{"formula": "PtAlO2", "sg": "R-3m, rhombohedral", "xc": "SevenNet-0 (machine-learned potential)", "bulk elastic modulus [GPa]": 195}
{"formula": "Ba2CaZn3O3S3", "sg": "R3", "xc": "GGA-PBEsol", "bulk elastic modulus [GPa]": 65}
{"formula": "Ti3Te", "sg": "Pm-3n, cubic", "xc": "PET-OMAD-S (machine-learned potential)", "bulk elastic modulus [GPa]": 116}
{"formula": "Rb4OBrI", "sg": "I4mm", "xc": "GGA-PBEsol", "bulk elastic modulus [GPa]": 13}
{"formula": "VNb2CN2", "sg": "I4/mmm, tetragonal", "xc": "PET-MAD-S 1.6 (machine-learned potential)", "bulk elastic modulus [GPa]": 253}
{"formula": "ordered ZrSi0.75Ge1.25", "sg": "Cm, monoclinic", "xc": "PET-MAD-S 1.6 (machine-learned potential)", "bulk elastic modulus [GPa]": 106}
{"formula": "SrCaMgAsP", "sg": "Cmc2_1, orthorhombic", "xc": "r²SCAN", "bulk elastic modulus [GPa]": 47}
{"formula": "SrAg2S2", "sg": "P-3m1, trigonal", "xc": "PET-OMAD-S (machine-learned potential)", "bulk elastic modulus [GPa]": 63}
{"formula": "ZnScZr2", "sg": "P4mm", "xc": "GGA-PBEsol", "bulk elastic modulus [GPa]": 87}
{"formula": "BaMgCuAs2", "sg": "I-4m2, tetragonal", "xc": "GGA-PBEsol", "bulk elastic modulus [GPa]": 55}
{"formula": "PtIrGe2", "sg": "Pmc21", "xc": "GGA-PBEsol", "bulk elastic modulus [GPa]": 184}
{"formula": "Ba2AuP", "sg": "R-3m, rhombohedral", "xc": "GGA-PBEsol", "bulk elastic modulus [GPa]": 30}
{"formula": "Ga3AlBP5", "sg": "R3m", "xc": "PET-MAD-S 1.6 (machine-learned potential)", "bulk elastic modulus [GPa]": 90}
{"formula": "Bi2O2Te", "sg": "Fmmm", "xc": "PET-OMAD-S (machine-learned potential)", "bulk elastic modulus [GPa]": 78}
{"formula": "CsKAsF6", "sg": "P3m1", "xc": "HSE", "bulk elastic modulus [GPa]": 11}
{"formula": "Ba4Cd2Bi3As", "sg": "Cm, monoclinic", "xc": "GGA-PBEsol", "bulk elastic modulus [GPa]": 32}
{"formula": "LiSbAs2", "sg": "I-42d, tetragonal", "xc": "MACE-MPA-0 (machine-learned potential)", "bulk elastic modulus [GPa]": 37}
{"formula": "Mg2AuSn", "sg": "P4/mmm, tetragonal", "xc": "PET-MAD-S 1.6 (machine-learned potential)", "bulk elastic modulus [GPa]": 58}
{"formula": "LiYTe2", "sg": "P3m1", "xc": "GGA-PBEsol", "bulk elastic modulus [GPa]": 31}
{"formula": "NbCo2Cu", "sg": "P4/mmm, tetragonal", "xc": "HSE", "remark": "doubtful: a missing or small moment may come from starting with too little spin, or none", "bulk elastic modulus [GPa]": 229}
{"formula": "ordered BiSeI0.5Br0.5", "sg": "Pm, monoclinic", "xc": "rVV10", "bulk elastic modulus [GPa]": 23}
{"formula": "AlB3N4", "sg": "P-43m, cubic", "xc": "GGA-PBEsol", "bulk elastic modulus [GPa]": 317}
{"formula": "Sb4SeTe5", "sg": "C2/m", "xc": "PET-OMat-S (machine-learned potential)", "bulk elastic modulus [GPa]": 21}
{"formula": "Bi2SSeTe", "sg": "P21/m", "xc": "rVV10", "bulk elastic modulus [GPa]": 32}